{"compound": "LuAuGe", "space_group": "P63mc, no. 186", "method": "optB88-vdW", "density of states within about 0.4 eV of the Fermi energy [states/eV per atom]": 0.161}
{"compound": "NbSSe", "space_group": "P-6m2, no. 187", "method": "SCAN", "remark": "doubtful", "density of states within about 0.4 eV of the Fermi energy [states/eV per atom]": 0.669}
{"compound": "Cu2In5Sn", "space_group": "P4mm, no. 99", "method": "revTPSS", "density of states within about 0.4 eV of the Fermi energy [states/eV per atom]": 0.379}
{"compound": "HfMoCN", "space_group": "P-3m1", "system": "2 + 2 superlattice", "method": "DFT-LDA", "density of states within about 0.4 eV of the Fermi energy [states/eV per atom]": 0.575}
{"compound": "In4Al2PNSb4", "space_group": "P-4m2, no. 115", "system": "m/n superlattice, m = 2, n = 2", "method": "DFT (PBEsol)", "density of states within about 0.4 eV of the Fermi energy [states/eV per atom]": 0.141}
{"compound": "HfZrS2SeTe", "space_group": "Pm", "system": "2 + 2 superlattice", "method": "DFT-LDA", "density of states within about 0.4 eV of the Fermi energy [states/eV per atom]": 0.204}
{"compound": "AuCuPd", "space_group": "P2/m, no. 10", "system": "m/n superlattice, m = 1, n = 1", "method": "DFT (PBE)", "density of states within about 0.4 eV of the Fermi energy [states/eV per atom]": 0.400}
{"compound": "Ti2AgCu", "space_group": "P4mm, no. 99", "method": "DFT (PBE)", "density of states within about 0.4 eV of the Fermi energy [states/eV per atom]": 0.638}